Within DFT-PBEsol, GaAl₂NP₂ [Cm] is found to have an atomic volume of 16.5 Å3/atom. Si7C [Pmm2] (-1.6% uniaxial strain along [100]) was studied in DFT-HSE06, where its theoretical bandgap energy equals 0.00 eV. Within DFT-PBEsol, Sr₂NiCu [R3m] is found to have a K_0 of 27 GPa. La₄CS₂ [Cmmm] was studied in optB88-vdW, where its formation energy equals -1.40 eV per atom. NaAuH2 [R-3m] was studied in DFT-PBEsol (remark: without LO-TO splitting), where its top zone-centre optical mode equals 2084 cm-1. Within DFT-PBEsol, Sc4PdNi2Cu [R-3m] is found to have a theoretical bandgap energy of 0.00 eV. Within PBEsol+DMFT, FeIr₃ [P4/mmm] (+1.5% biaxial strain in the (001) plane) is found to have a largest long-lived d-shell local moment in the paramagnetic state of 0.933 Bohr magnetons, a max. d-shell μ_inst of 2.090 Bohr magnetons and a quasiparticle mass enhancement of 1.475. Within PET-OMat-S (machine-learned potential), PdPtNi₂Ge₂ [P4mm] is found to have a formation energy of -0.42 eV per atom.